Calculated properties

* (0001) face of ruthenium with 25% of its hcp hollows filled by oxygen in a 2×2 superstructure, surface Ru atom (bonded to 9 Ru, and to C of the adsorbate; 1.2 Å below the adsorbate-free surface's top heavy atom) beside intact adsorbed Pt(MeCp)Me3, at a coverage of 0.99/nm²: r2SCAN+rVV10 (remark: partly dissociated, with a bond stretched by over 18%) minimum Ru–Ru bond length 2.59 angstrom, upper end of the Ru–Ru bond-length range 2.72 angstrom, bond length between surface Ru and adsorbate C 2.21 angstrom
* gas-phase ion-pair formation e⁻ + SiMe3(OCH2CF3) → SiMe3⁺ + OCH2CF3⁻ + e⁻: B2GP-PLYP-D3(BJ)//ωB97X-D3(BJ) (remark: not checked against measurements) thermochemical threshold Eth(0 K) 8.82 eV
* CH on Zn-precovered Rh(111) (15.9 Zn/nm²), surface cell area 1.01 nm²: RPBE//rev-vdW-DF2 (remark: the same calculation in rev-vdW-DF2 missed its lab check on clean surfaces) energy of formation from CH4(g) and H2(g) 3.32 eV, weakening of adsorption relative to the clean surface (positive if weaker) 2.30 eV
* V_O in low-density a-InGaZnO4 (5.24 g/cm³): HSE06 + transition-state theory with r2SCAN prefactors (remark: a learned potential made the glass; not checked against measurements) standard deviation across samples of the Arrhenius activation energy of defect diffusion, charge state +2, 100 to 400 °C 0.25 eV
* gas-phase dissociation ZrCl2(OEt) → ZrCl(OEt) + Cl: ωB97M-V//ωB97X-D3(BJ) (remark: not checked against measurements; a ground state's spin is unsure) bond dissociation energy (BDE) at 0 K 5.43 eV
* gas-phase dissociative ionization e⁻ + Co(NMe2) → Co + NMe2⁺ + 2 e⁻: PBE0-D3(BJ)//ωB97X-D3(BJ) (remark: not checked against measurements; a ground state's spin is unsure; an electronic state is unsure; the ion is taken intact, though it has a lower isomer) thermochemical threshold Eth(0 K) 10.87 eV
* AlAs, As-site Si, charge state -1, free-carrier scattering neglected: PBEsol (partly with r2SCAN force constants) + T-matrix and Boltzmann transport (remark: the same calculation in r2SCAN missed its lab check on dopants that give free carriers; the defect's scattering is probably a little low) defect concentration nd that lowers κL by 10% at 300 K 2.3e+19 cm^-3, defect concentration nd that lowers κL by 50% at 300 K 3.5e+20 cm^-3
* 4H-SiC [P63mc, hexagonal], C-site P next to a missing C atom, lowest-energy configuration for each charge state: r2SCAN meta-GGA (remark: not checked against measurements) relaxation volume for q = +2, EF at the VBM 10.5 Å^3, ΔV_rel (q = +2, EF = EC) 11.2 Å^3, strain derivative of the defect formation energy, dE_f/dε, for biaxial tension in the (001) plane, q = +2, EF at the VBM -286 meV/%, lowest slope of formation energy vs. tensile strain among defect orientations, uniaxial stress along [100], charge +2, Fermi level at the valence band maximum -176 meV/%, formation energy change per unit tensile strain under [100] uniaxial stress, highest value over orientations, q = +2, EF at the valence band maximum -21 meV/%
* an interstitial O2 molecule in amorphous In-Ga-Zn oxide (In:Ga:Zn = 10:1:1): DD-PBE0 (remark: a learned potential made the glass; not checked against measurements, and a related check on crystals missed) site-to-site standard deviation of the 0/-2 thermodynamic transition level (sites beside voids) 0.18 eV, site-to-site standard deviation of the 0/-1 thermodynamic transition level (sites beside voids) 0.18 eV, site-to-site standard deviation of the -1/-2 thermodynamic transition level (sites beside voids) 0.33 eV
* a-InGaZnO (In:Ga:Zn = 1:3:2), O atom (neighbours Ga at 1.83 Å (which has 4 O), Zn at 1.92 Å (4 O), Zn at 1.92 Å (4 O); 3.5 Å from the defect) at an O vacancy (charge 0; the missing O was bonded to 2 In and 1 Ga; nearest metals Ga at 1.6 Å, In at 1.7 Å, In at 2.2 Å, Zn at 2.7 Å and Ga at 2.7 Å): HSE06 on r2SCAN geometries (remark: such values missed their lab check; a learned potential made the glass) ¹⁷O C_Q 5.09 MHz, EFG tensor asymmetry 0.76
* ZnO, missing Zn atom next to H at an interstitial site, charge 0, spin 1/2, about C1 symmetry, nucleus: Zn with 4 O at 1.94 to 2.00 Å, 2.0 Å from the atom with the most spin, the lower in isotropic coupling's size of 2 such: r2SCAN on HSE06 geometries eQV_zz/h (⁶⁷Zn) 13.1 MHz, spin-up minus spin-down electron count in the atom's Voronoi cell 0.010 electrons
* methylated amorphous SiO2 (a model of SiOCH), with 2.8 Si-CH3 and 1.4 OH per nm², reaction O-H* + HfCpCl3 → O-Hf(C5H5)Cl2* + HCl (HfCpCl3 = trichloro(cyclopentadienyl)hafnium), 1.45 nm² cell, gas at 10 Pa: transition-state theory on optB88-vdW//r2SCAN+rVV10 (remark: not checked against measurements; one patch of a glass that a learned potential made; the slab may have a lower form) Ea for desorption of the gaseous product (Arrhenius, 250 °C) 0.31 eV, common logarithm of k_des in s⁻¹ for the volatile product at 250 °C 11.9